First-principles data

formula & system & theory & remark & defect charge q stable over the whole In$_{0.5}$Ga$_{0.5}$As bandgap [e] \\
\hline
Cl-decorated dangling bond on an As atom bonded to two Ga and one In near the interface between Al$_2$O$_3$ and the In$_{0.5}$Ga$_{0.5}$As(110) substrate & lower In$_{0.5}$Ga$_{0.5}$As (110) face against Al$_2$O$_3$, interface 2, 1.0 Å into In$_{0.5}$Ga$_{0.5}$As & TASK & one site in one model; shallow levels aren't counted; a lower structure may be missing; the passivant also bonds to other atoms; a nearby site is lower; a lower state of another sort isn't counted & 0.00 \\